DFT results

We ran LAK on r2SCAN geometries on an In atom (neighbours O at 2.09, 2.14, 2.20, 2.24, 2.27 and 2.58 Å; nearest metal Ga at 3.14 Å; 4.97 Å from the defect) at an O vacancy holding one H (charge 0; as H on metal; the missing O was bonded to 1 In, 1 Ga and 1 Zn; nearest metals Ga at 2.0 Å, In at 2.0 Å, Zn at 2.1 Å, Zn at 2.8 Å and Ga at 3.0 Å) in amorphous InGaZnO4 (cooled at 3 K/ps) (remark: not checked against measurements; a learned potential made the glass; it may ionize in a larger cell; the isotropic part lacks core polarization; this form is never the stable one in HSE06) and found that its ¹¹⁵In isotropic hyperfine coupling constant is 114 MHz, its ¹¹⁵In HFCC (smallest-magnitude principal component) is 114 MHz, its second-strongest principal hyperfine coupling to the indium-115 nucleus is 114 MHz and its ¹¹⁵In hyperfine coupling tensor principal component (largest in magnitude) is 116 MHz.
We ran HSE06 on r2SCAN geometries on an In atom (neighbours O at 2.13, 2.14, 2.16, 2.24, 2.28 and 2.29 Å; nearest metal Zn at 3.02 Å; 4.77 Å from the defect) at interstitial H (charge 0; as H on metal; nearest metals Zn at 1.7 Å, Zn at 1.8 Å, Zn at 2.5 Å, Zn at 3.1 Å and In at 3.3 Å) in a-InZnO (In:Zn = 1:2) (remark: a learned potential made the glass; the structure isn't a minimum in HSE06; this method's Ga and In couplings were 30 to 70% too small in two measured radicals; the isotropic part lacks core polarization; this form is never the stable one in HSE06) and found that its ¹¹⁵In isotropic hyperfine coupling constant is -60.7 MHz, its ¹¹⁵In HFCC (smallest-magnitude principal component) is -58.5 MHz, its second-strongest principal hyperfine coupling to the indium-115 nucleus is -61.4 MHz and its ¹¹⁵In hyperfine coupling tensor principal component (largest in magnitude) is -62.2 MHz.
When an In atom (neighbours O at 2.12, 2.14, 2.15 and 2.19 Å; nearest metal Zn at 3.10 Å; 2.06 Å from the defect) with the most spin in its sphere at an O vacancy (charge +1; the missing O was bonded to 3 In; nearest metals In at 2.1 Å, In at 2.2 Å, In at 2.3 Å, Ga at 3.0 Å and Ga at 3.4 Å) in amorphous In-Ga-Zn-O (In:Ga:Zn = 3:2:1) is calculated with HSE06 on r2SCAN geometries (remark: not checked against measurements; a learned potential made the glass; it may ionize in a larger cell; this method's Ga and In couplings were 30 to 70% too small in two measured radicals; the isotropic part lacks core polarization; this form is never the stable one in HSE06), the ¹¹⁵In isotropic hyperfine coupling constant is 2658 MHz, the ¹¹⁵In HFCC (smallest-magnitude principal component) is 2587 MHz, the second-strongest principal hyperfine coupling to the indium-115 nucleus is 2589 MHz and the ¹¹⁵In hyperfine coupling tensor principal component (largest in magnitude) is 2797 MHz.